Simulation summary

HSE06 on r2SCAN+rVV10 geometries gives Si_Al at the 180° (10-10) domain wall in wurtzite AlN (IDB* boundary (zigzag), defect carrying charge +1, sheet density of one defect per 185 Å²) (remark: not checked against measurements; uncorrected for its images' field, which can attract the wall) a defect–domain-wall binding energy (positive = attractive) of 0.097 eV and a magnitude of the defect energy difference between the two domains of 0.000 eV.

optB88-vdW//rev-vdW-DF2 predicts that the reaction IrCp(CO)2* → IrCp(CO)* + CO* on Si-terminated IrSi(011) (axes b < a < c) (remark: this method puts whole depositions too far uphill) has a reaction energy with each species adsorbed separately of -0.39 eV.

r2SCAN on r2SCAN+rVV10 geometries predicts that a surface Al atom (bonded to 6 Ru and 2 Al, and to Si of the adsorbate; 0.2 Å above the adsorbate-free surface's top heavy atom) beside reacted SiH3(NiPr2) (split into C6H15NSi (on Al and Ru) and 2 × H (on Ru)) on bare RuAl (110) substrate (θ = 1.00 nm⁻²) (remark: other products may be lower) has an initial-state Bader charge of Al (no core hole) of 1.88 e and a Bader atomic charge q(Al) in the core-hole final state, hole charge counted of 0.52 e.

hybrid DFT (HSE06) predicts that a Re atom occupying a Si lattice site in beta-trisilicon tetranitride (net magnetization 0 μB (q = -3), 1 μB (q = -4)) (remark: one charge is never the lowest (negative U); an unsure charge correction; such barriers missed their lab check, and real ones can be far lower) has a classical barrier for electron capture at charge state -3 (configuration-coordinate diagram) of 0.10 eV and a Marcus barrier height for electron trapping at the defect with charge -3 of 0.09 eV.

ωB97M-V//PBE0-D3(BJ) predicts that the gas-phase reaction Cu(nacnac) → Cu + nacnac (nacnac: N,N'-dimethyl-2,4-pentanediiminato) (remark: not checked against measurements) has a reaction enthalpy for bond cleavage at 298 K of 343.1 kJ/mol, a free energy change ΔG for the reaction at 298 K, 1 bar of 294 kJ/mol, a free energy change ΔG for the reaction at 500 K, 1 bar of 262 kJ/mol and a free energy change ΔG for the reaction at 700 K, 1 bar of 230 kJ/mol.

PBEsol ΔSCF on r2SCAN+rVV10 geometries predicts that a C atom (in C2H6In; bonded to 3 H and In; one of 2 alike) of reacted InMe3 (split into C2H6In (on Al) and CH3 (on Al)) on clean Al(111) (θ = 0.91 nm⁻²) (remark: not checked against measurements; other products may be lower) has a shift in carbon 1s binding energy from that of carbon bonded to 3 H and In in trimethylindium vapour, on adding the work function of the surface without the adsorbate of -1.91 eV.

LAK on r2SCAN geometries predicts that an O atom (bonded to 3 In and 1 Zn; 3.80 Å from the defect) at an O vacancy holding one H (charge -1; as H on metal; the missing O was bonded to 2 In and 1 Ga; nearest metals Ga at 1.7 Å, In at 1.8 Å, In at 2.2 Å, Ga at 3.3 Å and Zn at 3.5 Å) in a-InGaZnO4 (cooling rate 3 K/ps) (remark: such values missed their lab check; a learned potential made the glass; it may ionize in a larger cell; metals trap two of the electrons, and in HSE06 such forms are almost never as stable as charge +1) has a ¹⁷O NMR quadrupolar coupling parameter C_Q of -1.66 MHz.

r2SCAN on PBEsol geometries gives Cu_Mo at the 71° mixed 1/2⟨111⟩ dislocation in Mo (molybdenum) (space group Im-3m, cubic) (b = 1/2⟨111⟩, ξ ∥ ⟨111⟩, (110) glide plane, defect repeated periodically every 8.1 Å along the line) (remark: this method missed its lab check in other metals) a defect–dislocation interaction energy, with attraction counted as positive of 1.10 eV.

ωB97X-D3(BJ) predicts that the gas-phase oxygen atom transfer (OAT) reaction of CuCl with N2O forming CuOCl and N2 (remark: spin-contaminated) has an activation entropy at 298 K and 1 bar relative to the separated reactants on the singlet surface of -120.2 J/(mol K) and a vibrational zero-point component of Δ‡H on the singlet PES referenced to the separated reactants of -6.7 kJ/mol.

ωB97M-V//ωB97X-D3(BJ) gives the ionizing collision of an electron with a free NbCl3 molecule producing NbCl2 + Cl⁺ + 2e (remark: not checked against measurements) a thermochemical threshold Eth(0 K) of 17.30 eV.

PBEsol on rescaled r2SCAN geometries predicts that one F atom captured by the Pd monovacancy in Pd2Si (dipalladium silicide) (space group P-62m, hexagonal) (most favorable of the nonequivalent Pd sites, F in 1-fold Si coordination, counting the cost of creating the vacancy, chemical potentials of F from gaseous F2 and of Pd from its elemental phase) (remark: not checked against measurements) has an E_sol (no ZPE) of 0.02 eV and a ZPE-corrected solution energy (ZPE from r2SCAN) of 0.04 eV.

DFT (r2SCAN) predicts that TaN (tantalum(III) nitride) (space group P-6m2, hexagonal) (WC structure, uniaxial tensile stress along [0001] superimposed on a constant 8 GPa hydrostatic pressure, stress and strain measured from the pressurized state) (remark: past the first instability in r2SCAN) has a lateral strain in the [2-1-10] direction at 32.5% elongation of -2.5 %, a lateral strain in the [2-1-10] direction at 35% elongation of -2.6 % and a lateral strain in the [2-1-10] direction at 37.5% elongation of -2.9 %.

hybrid DFT (HSE06) predicts that a B atom occupying a Si lattice site in α-quartz silicon(IV) oxide (charge +1, spin 1, about C2 symmetry, nucleus: Si with 4 O at 1.60 to 1.63 Å, 3.87 Å from the atom with the most spin, mean of 2 alike) (remark: a lower, rearranged state exists; HSE06, which gave the structure, may spread the hole too far; the isotropic part lacks core polarization) has a ²⁹Si a_iso of 1.16 MHz and a silicon-29 dipolar hyperfine coupling constant (A∥ − A_iso)/2 of -0.14 MHz.

ωB97M-V//ωB97X-D3(BJ) gives the gas-phase dissociation GaS⁻ → Ga⁻ + S (remark: not checked against measurements; an atom's spin-orbit lowering may be too small) a fragmentation energy at 0 K of 6.06 eV.

r2SCAN-D4/SMD//B3LYP-D4 predicts that Ge–O bond cleavage in GeF3-OSiH3 (a cluster model of SiGe oxide) by HCl in aqueous solution (associative reaction path, 1 M etchant as a preformed complex, 3 added explicit waters) (remark: this method missed its lab check; in ωB97M-V/SMD it lies below a neighboring minimum, so is no barrier from that side) has a Gibbs free energy of TS3 (H transfer) relative to the separated reactants at 25 °C of -46.0 kJ/mol and a ΔG‡ of TS4 (H transfer) measured from the separated reactants at 25 °C of -30.0 kJ/mol.

DFT (r2SCAN) predicts that O at the Σ9 symmetric tilt grain boundary with [1-10] tilt axis and (114) habit plane in fcc Ir (optimal segregation site, A = 1.25 nm² per solute atom) has a closest O-Ir separation at the solute atom of 2.06 Å, a Bader charge of the oxygen solute of -0.91 e and a Voronoi volume VV of solute O of 14.2 Å3.